Simulation summary

Calculations on a neutral Os interstitial (Os_i) in cubic NbOsSb (F-43m, No. 216) (24-site supercell) with MS1 (remark: doubtful: the moment doesn't fit the electron count, so bands are partly filled on this k-mesh) yield a net spin moment of the cell of 1.778 μB and a largest spin moment on one atom of 0.191 μB. With DFT-PBEsol, we obtain for Cr substituting for V in scheelite-type ScVO4 (I41/a) (1 in 4) a net spin moment of the cell of 1 μB and a largest spin moment on one atom of 0.756 μB. Calculations on Se on the O site (SeO) (site 3 of 4) in triclinic Fe2Bi5O12 (P-1, No. 2) (1 out of 24) with MS1 (remark: not the ground state) yield a net spin moment of the cell of 14 μB. Calculations on a substitutional Re atom (ReGe) (site 2 of 2) in 4H-Ge (P6_3/mmc, No. 194) (1 out of 32) with optB86b-vdW (remark: doubtful: the moment doesn't fit the electron count, so bands are partly filled on this k-mesh) yield a net spin moment of the cell of 0.666 μB and a largest spin moment on one atom of 0.425 μB. With DFT (r2SCAN), we obtain for Na substituting for Nb in GdNbO4 (C2/c) (1 in 4) (remark: doubtful: the cell isn't fully relaxed) a net spin moment of the cell of 24 μB and a largest spin moment on one atom of 6.922 μB. Calculations on a neutral Sr interstitial in SrCaTi2N4 (P4mm) (32-atom cell) with PBEsol0 (remark: doubtful) yield a net spin moment of the cell of 0.500 μB and a largest spin moment on one atom of 0.069 μB. Calculations on a neutral O vacancy defect (Va_O) in tetragonal LuVNO (P4/mmm, No. 123) (32-site supercell) with DFT (r2SCAN) yield a net spin moment of the cell of 0.000 μB and a largest spin moment on one atom of 2.401 μB. With TASK, we obtain for a neutral O vacancy defect (VO) (site 3 of 3) in monoclinic Gd2Si2O7 (C2/m, No. 12) (33-site supercell) a net spin moment of the cell of 42 μB and a largest spin moment on one atom of 6.751 μB.